DFT results

At the PBE level, a neutral Se vacancy (site 2 of 3) in a sheet of Al5Ga3Te4Se4 (32-atom cell, from the pure elements) (remark: doubtful: it includes the strain energy of another functional's geometry) shows an E_f of 3.25 eV.
According to PET-OMat-S (machine-learned potential), Sb_Te (next to 3 Hg and 1 Mg) in ordered Mg0.5Hg0.5Se0.5Te0.5 (R3m, No. 160) (on 1 of 8 sublattice sites) has a substitutional energy of 1.04 eV.